tetragonal Ca2 Ga1 Pt7 Si3 (space group I-4m2), V_Pt^{0} defect (site 2 of 4), 26 atoms per supercell, pure elements as reference | r²SCAN+D3(BJ)-ATM+SOC (remark: doubtful: it includes the strain energy of another functional's geometry) | energy of formation: 2.61 eV
tetragonal Cd2 Ga1 Li1 S4 (space group I-42m), V_Cd^{0} defect, 32 atoms per supercell, pure elements as reference | PET-OMat-S (machine-learned potential) | energy of formation: 3.96 eV
triclinic Cl1 I1 Nb1 Se2 (space group P-1), I_Cl^{0} defect, 30 atoms per supercell, pure elements as reference | HSE06+D3(BJ) (remark: doubtful: it includes the strain energy of another functional's geometry) | energy of formation: 0.58 eV
rhombohedral Ce2 Co5 Fe12 (space group R-3m), V_Fe^{0} defect (9-fold site), 38 atoms per supercell, pure elements as reference | MACE-MPA-0 (machine-learned potential) | energy of formation: 1.53 eV
tetragonal B1 Pd4 Pt2 Y2 (space group I4/mmm), H_i^{0} defect, 36 atoms per supercell, pure elements as reference | r²SCAN+rVV10 | energy of formation: 0.72 eV
TaPd2Cu (space group I4/mmm), neutral Cu-on-Pd antisite, 32-atom cell, from the pure elements | optB88-vdW (remark: doubtful: it includes the strain energy of another functional's geometry) | energy of formation: 1.15 eV
V2Mo7 (space group P-3m1), neutral V vacancy, 36-atom cell, Mo-rich | HSE06 (remark: doubtful: it includes the strain energy of another functional's geometry) | energy of formation: 4.12 eV
MgCuSb (space group Cmc21), neutral Mg-on-Sb antisite, 24-atom cell, from the pure elements | PBEsol | energy of formation: 1.32 eV